{"formula": "oxygen vacancy close to the interface between amorphous Al2O3 and (-201) β-Ga2O3", "case": "a-Al2O3 side of interface 1, d = 1.1 Å", "xc": "DFT-r2SCAN", "remark": "one site in one model; a lower structure may be missing; the same calculation in HSE06 missed its lab check", "transition level above valence band of β-Ga2O3 (+2/0) [eV]": 2.70}